Computed values

crystal  symmetry  system  theory  energy of formation [eV]
Al4PAs3  No. 25  neutral point defect V_P, 32-atom cell, from the pure elements  PET-OMat-S (machine-learned potential)  3.9
Cd4Te3Se  No. 215  neutral point defect Cd_i, 32-atom cell, from the pure elements  SevenNet-0 (machine-learned potential)  0.8